r²SCAN predicts that moncheite (platinum ditelluride) has a density of electronic states g(E) within roughly 0.4 eV on either side of the Fermi level of 0.374 states/eV per atom.

GGA-PBEsol gives a neutral Al_i center in YNi2Al2 (I4/mmm) (30-atom cell) a density of electronic states g(E) within roughly 0.4 eV on either side of the Fermi level of 0.652 states/eV per atom.

LDA gives ZrCr6P4 (P-6m2) a density of electronic states g(E) within roughly 0.4 eV on either side of the Fermi level of 1.127 states/eV per atom.

r2SCAN+SOC gives a Ti_Ta center in TaW4Mo (P2_1/m) (1 in 4) a density of electronic states g(E) within roughly 0.4 eV on either side of the Fermi level of 0.395 states/eV per atom.

GGA-PBEsol gives a La_Sr center (next to 4 P and 3 Pt) in Sr4Pt3P (Pmm2) (1 in 16) a density of electronic states g(E) within roughly 0.4 eV on either side of the Fermi level of 0.380 states/eV per atom.

GGA-PBEsol predicts that a Mg_In center in AgInSe2 (AISe) (R-3m) (1 in 7) has a density of electronic states g(E) within roughly 0.4 eV on either side of the Fermi level of 0.397 states/eV per atom.

r2SCAN+rVV10 gives Zr3Co4Ge2Si2 (Immm) a density of electronic states g(E) within roughly 0.4 eV on either side of the Fermi level of 0.628 states/eV per atom.

GGA-PBEsol predicts that CaLaAl2Si2 (P-3m1) has a density of electronic states g(E) within roughly 0.4 eV on either side of the Fermi level of 0.441 states/eV per atom.

GGA-PBEsol gives Ru2P3N (Pm) a density of electronic states g(E) within roughly 0.4 eV on either side of the Fermi level of 0.192 states/eV per atom and an energy of mixing ΔE_mix (reference states: RuN2 and RuP2, both in space group Pnnm) of 149.7 meV per atom.

vdW-DF2 gives RuPtNi3Al3 (Amm2) a density of electronic states g(E) within roughly 0.4 eV on either side of the Fermi level of 0.592 states/eV per atom.

r2SCAN+SOC gives an Ag_Pt center in Hf5Co2Pt (Fmmm) (1 in 4) a density of electronic states g(E) within roughly 0.4 eV on either side of the Fermi level of 0.858 states/eV per atom.

GGA-PBEsol predicts that a neutral Va_Nb center in TaNbFe2B2 (Amm2) (30-atom cell) has a density of electronic states g(E) within roughly 0.4 eV on either side of the Fermi level of 0.502 states/eV per atom, a spin polarisation near the Fermi level of -9.19 %, a cell spin magnetic moment of 19.61 μ_B and a max. atomic spin moment ms of 2.339 μ_B.

GGA-PBEsol predicts that a K_Sr center in Sr2Pt3Ga4Sn (P-4m2) (1 in 8) has a density of electronic states g(E) within roughly 0.4 eV on either side of the Fermi level of 0.459 states/eV per atom.

r2SCAN+SOC gives L12 TiPd3 (Pm-3m) a density of electronic states g(E) within roughly 0.4 eV on either side of the Fermi level of 0.808 states/eV per atom.

r²SCAN gives a P_As center (next to 6 Os and 3 Zr) in ZrOsAs (P31m) (1 in 9) (remark: doubtful: the cell's symmetry or starting geometry may have kept it from a lower structure) a density of electronic states g(E) within roughly 0.4 eV on either side of the Fermi level of 0.462 states/eV per atom.

r2SCAN+D3(BJ)-ATM predicts that a La_Sr center in Sr2WAgO6 (C2/m) (1 in 6) has a density of electronic states g(E) within roughly 0.4 eV on either side of the Fermi level of 0.205 states/eV per atom.

HSE predicts that a neutral Va_Pd center (site 1 of 4) in ZrPd9Sb2 (P4/mmm) (24-atom cell) has a density of electronic states g(E) within roughly 0.4 eV on either side of the Fermi level of 0.372 states/eV per atom.

AM05 predicts that a Sc_Nb center in rocksalt columbium carbide (1 in 16) has a density of electronic states g(E) within roughly 0.4 eV on either side of the Fermi level of 0.363 states/eV per atom.

GGA-PBEsol gives an Ag_Al center in full-Heusler Co2FeAl (1 in 8) a density of electronic states g(E) within roughly 0.4 eV on either side of the Fermi level of 0.485 states/eV per atom, a spin polarisation near the Fermi level of -2.62 %, a cell spin magnetic moment of 38.36 μ_B and a max. atomic spin moment ms of 2.698 μ_B.

r²SCAN predicts that Hf4W2Al5Sn (P2/m) (far pair) has a density of electronic states g(E) within roughly 0.4 eV on either side of the Fermi level of 0.543 states/eV per atom and an E_int of the pair (< 0 for attraction) of 0.133 eV.

HSE predicts that rocksalt scandium monosulphide has a density of electronic states g(E) within roughly 0.4 eV on either side of the Fermi level of 0.450 states/eV per atom.

GGA-PBEsol predicts that Zr substituting for Ba (site 2 of 2) in Ba3Cu4P4 (P-3m1) (1 in 9) (remark: doubtful: this method may have relaxed the cell to another structure than the given one) has a density of electronic states g(E) within roughly 0.4 eV on either side of the Fermi level of 0.408 states/eV per atom.

GGA-PBEsol predicts that an In_Ga center (8-fold site) in Y2Pt4ZnGa3 (C222) (1 in 9) has a density of electronic states g(E) within roughly 0.4 eV on either side of the Fermi level of 0.463 states/eV per atom.

rMS-RPBEl predicts that a K_Ba center in BaTeSe2 (P4mm) (1 in 8) has a density of electronic states g(E) within roughly 0.4 eV on either side of the Fermi level of 0.262 states/eV per atom.